First-principles data

At the DFT-PBEsol level, a (101)-oriented surface of CuAl2-type Zr2Ni (8.0 Å thick layer) shows a surface energy of 1.98 J/m2.
At the PET-OMat-S (machine-learned potential) level, a (100)-oriented surface of orthorhombic PtNiSi2 in Pmn21 (3.5 Å thick layer) shows a surface energy of 1.43 J/m2.
According to PET-OMat-S (machine-learned potential), a (11-20)-oriented surface of hexagonal TiN (titanium nitride) in P-6m2 (8.6 Å thick layer) has a surface energy of 2.14 J/m2.
According to DFT (LDA), a (0001)-oriented surface of tellurium-I (11.9 Å thick layer) has a surface energy of 0.40 J/m2.
According to WC, a (11-20)-oriented surface of WC-type molybdenum phosphide (9.7 Å thick layer) (remark: doubtful: it includes the strain energy of another functional's geometry) has a surface energy of 2.68 J/m2.
According to PET-OMAD-S (machine-learned potential), a (010)-oriented surface of orthorhombic ordered Ta0.5Nb0.5P in Imm2 (6.7 Å thick layer) has a surface energy of 2.86 J/m2.
At the DFT-PBE level, the (100) surface of orthorhombic NiGe in Pnma (8.0 Å film) (remark: doubtful: it includes the strain energy of another functional's geometry) shows a surface energy of 1.78 J/m2.
According to DFT-PBE, a (010)-oriented surface of orthorhombic VW2N3 in Amm2 (4.3 Å thick layer) has a surface energy of 2.32 J/m2.
In experiments on SiO2 (phase not stated), the mean surface energy is 0.287 J/m² (surface free energy in vacuo). According to DFT (LDA), a (001)-oriented surface of α-cristobalite silica in P43212 (8.8 Å thick layer) (remark: doubtful: it includes the strain energy of another functional's geometry) has a surface energy of 2.20 J/m2.
According to BLYP, the (001) surface of B20 MnSi in P213 (4.5 Å film) (remark: doubtful: it includes the strain energy of another functional's geometry) has a surface energy of 1.40 J/m2.
At the PET-OMat-S (machine-learned potential) level, a (0001)-oriented surface of hexagonal Sr3AlN3 in P63/m (8.0 Å thick layer) shows a surface energy of 0.48 J/m2.
At the AM05 level, a (10-10)-oriented surface of L11 NiCu (5.0 Å thick layer) (remark: doubtful: it includes the strain energy of another functional's geometry) shows a surface energy of 2.68 J/m2.
At the DFT (LDA) level, the (11-20) surface of Ba2OS in P3m1 (6.9 Å film) (remark: doubtful: it includes the strain energy of another functional's geometry) shows a surface energy of 0.32 J/m2.
According to DFT (LDA), the (010) surface of Ta2NbN3 in Ima2 (8.9 Å film) has a surface energy of 3.74 J/m2.
At the PET-OMat-S (machine-learned potential) level, a (11-20)-oriented surface of rhombohedral AlBN2 in R3m (5.7 Å thick layer) shows a surface energy of 0.25 J/m2.
Experimentally, ZrO2 (monoclinic, P21/c) has a mean surface energy of 1.9 J/m² (surface enthalpy, derived from experimental data). According to rigid-ion Morse (force field), a (100)-oriented surface of polar orthorhombic zirconium dioxide (5.2 Å thick layer) has a surface energy of 2.42 J/m2.
According to SevenNet-l3i5+D3(BJ) (machine-learned potential), a (001)-oriented surface of orthorhombic Ti2SnGeO8 in Immm (9.8 Å thick layer) has a surface energy of 0.93 J/m2.
Measurements on Tl (phase not stated) find a mean surface energy of 0.56 J/m² (553 K). According to DFT-PBEsol, the (0001) surface of Tl in P63/mmc (13.9 Å film) (remark: doubtful: it includes the strain energy of another functional's geometry) has a surface energy of 0.41 J/m2.
According to PBE+D3(BJ), a (110)-oriented surface of tetragonal LiGaO2 (lithium gallate) in P4/mmm (8.5 Å thick layer) has a surface energy of 0.79 J/m2.
According to PET-OMat-S (machine-learned potential), a (11-20)-oriented surface of trigonal PtSeTe in P3m1 (9.8 Å thick layer) has a surface energy of 0.82 J/m2.
According to DFT (LDA), the (110) surface of Sc4AlN5 in I4/mmm (6.7 Å film) (remark: doubtful: it includes the strain energy of another functional's geometry) has a surface energy of 1.54 J/m2.
According to DFT (r2SCAN), a (110)-oriented surface of vacancy-ordered double perovskite cesium hafnium chloride (10.9 Å thick layer) (remark: doubtful: it includes the strain energy of another functional's geometry) has a surface energy of 0.11 J/m2.
According to rigid-ion Morse (force field), a (100)-oriented surface of orthorhombic ordered Ge0.5Si0.5O2 in Cmmm (6.1 Å thick layer) has a surface energy of 1.80 J/m2.
According to revPBE, the (010) surface of α-SnS in Pnma (6.0 Å film) (remark: doubtful: it includes the strain energy of another functional's geometry) has a surface energy of 0.29 J/m2.
At the DFT-PBEsol level, a (001)-oriented surface of tetragonal ordered Sn0.5Ge0.5O2 in I41/a (8.0 Å thick layer) shows a surface energy of 0.80 J/m2.
Experimentally, Ag (Fm-3m) has a mean surface energy of 1.13 J/m² (solid-vapor interface). According to DFT-PBEsol, the (111) surface of Ag in Fm-3m (11.7 Å film) has a surface energy of 1.00 J/m2.
According to DFT-PBE, a (010)-oriented surface of monoclinic ordered In0.5Ga0.5N in Cm (8.5 Å thick layer) has a surface energy of 1.31 J/m2.
At the DFT (LDA) level, a (001)-oriented surface of orthorhombic Pb3Se2Te in Immm (19.8 Å thick layer) (remark: doubtful: it includes the strain energy of another functional's geometry) shows a surface energy of 0.52 J/m2.
At the PET-OMAD-S (machine-learned potential) level, a (11-20)-oriented surface of trigonal ordered In0.25Al0.75P in P3m1 (4.0 Å thick layer) shows a surface energy of 0.74 J/m2.
According to DFT-PBE, the (11-20) surface of SrCuSb in P63/mmc (4.5 Å film) (remark: doubtful: it includes the strain energy of another functional's geometry) has a surface energy of 0.69 J/m2.
At the PET-OMAD-S (machine-learned potential) level, a (11-20)-oriented surface of trigonal InGaAlN3 in P3m1 (9.9 Å thick layer) shows a surface energy of 1.56 J/m2.
According to DFT (r2SCAN), the (0001) surface of ScSn3 in P63/mmc (8.4 Å film) has a surface energy of 0.37 J/m2.